{"compound": "Cr3MnSi4", "space_group": "R3, no. 146", "system": "under biaxial strain of -0.8% in the (0001) plane", "method": "LAK", "remark": "doubtful", "largest on-site spin moment [μ_B]": 2.075}